Simulation summary

We ran r²SCAN ΔSCF on r²SCAN+rVV10 geometries on a surface Zn atom (bonded to 3 O, and to O of the adsorbate; 1.3 Å below the adsorbate-free surface's top heavy atom; one of 2 alike) beside the adsorbed product of the step OH* + H2O2 → OOH* + H2O on hydroxylated wurtzite ZnO(0001), with 5.6 bridging OH per nm² (coverage 0.92 per nm²) (remark: the slab has an unscreened polarization field; the slab's own field lowers the top's lines by roughly 0.2 eV against the substrate's; its calibration, in a metal, may not carry over; the product may have lower forms) and found that its binding energy Eb of the zinc 2p3/2 level with respect to the vacuum level of the surface without adsorbates (calibrated to one measured line) is 1024.16 eV.